Computed values

When Ba₄Sr₂AlGaO₂ (I4/mmm, No. 139) is calculated with TPSS (remark: doubtful: it includes the strain energy of another functional's geometry), the excess enthalpy over a mechanical mixture of P4/mmm Ba₂SrAlO and P4/mmm Ba₂SrGaO is 0.148 meV/atom.